Simulation summary

(111) face of bare iridium, ordered monolayer of the phosphonic acid C11H26NO3P (R-PO(OH)2 → RPO3H* + ½ H2, R = 11-aminoundecyl), packing density 4.49 molecules/nm², 2 per supercell
functional: rev-vdW-DF2
remark: not checked against measurements
WF of the uncoated surface: 5.78 eV

(111) face of bare aluminum, ordered monolayer of the sulfonic acid C10H5F17O3S (R-SO3H → RSO3* + ½ H2, R = 1H,1H,2H,2H-perfluorodecyl), packing density 2.42 molecules/nm², 1 per supercell
functional: optB88-vdW on rev-vdW-DF2 geometries
remark: not checked against measurements; noisy by about 0.05 eV
WF of the uncoated surface: 4.23 eV

(111) face of bare palladium, ordered monolayer of the carboxylic acid C11H5F17O2 (R-COOH → RCOO* + ½ H2, R = 1H,1H,2H,2H-perfluorodecyl), packing density 3.05 molecules/nm², 1 per supercell
functional: optB88-vdW on rev-vdW-DF2 geometries
remark: not checked against measurements; r2SCAN+rVV10's magnetism here may be an artefact; noisy by about 0.05 eV
WF of the uncoated surface: 5.59 eV

bare Ta(110), ordered monolayer of the sulfonic acid C6H6O3S (R-SO3H → RSO3* + ½ H2, R = phenyl), 4.35 molecules per nm², 2 per cell
functional: optB88-vdW on rev-vdW-DF2 geometries
remark: not checked against measurements; noisy by about 0.05 eV
WF of the uncoated surface: 4.99 eV

(0001) face of bare rhenium, ordered monolayer of the carboxylic acid C13H26O2 (R-COOH → RCOO* + ½ H2, R = dodecyl), packing density 3.81 molecules/nm², 1 per supercell
functional: optB88-vdW on rev-vdW-DF2 geometries
remark: not checked against measurements; noisy by about 0.05 eV
WF of the uncoated surface: 5.26 eV

(110) face of bare copper, ordered monolayer of the amine C10H6F17N (R-NH2 → RNH2*, R = 1H,1H,2H,2H-perfluorodecyl), packing density 2.79 molecules/nm², 1 per supercell
functional: rev-vdW-DF2
remark: not checked against measurements
WF of the uncoated surface: 4.72 eV

bare RuAl(110), ordered monolayer of the phosphonic acid C4H11O3P (R-PO(OH)2 → RPO3* + H2, R = butyl), 3.19 molecules per nm², 2 per cell
functional: optB88-vdW on rev-vdW-DF2 geometries
remark: not checked against measurements; r2SCAN+rVV10's magnetism here may be an artefact; noisy by about 0.05 eV
WF of the uncoated surface: 4.92 eV

(111) face of bare nickel, ordered monolayer of the thiol C12H26S (R-SH → RS* + ½ H2, R = dodecyl), packing density 5.5 molecules/nm², 2 per supercell
functional: BEEF-vdW on rev-vdW-DF2 geometries
remark: not checked against measurements
WF of the uncoated surface: 5.28 eV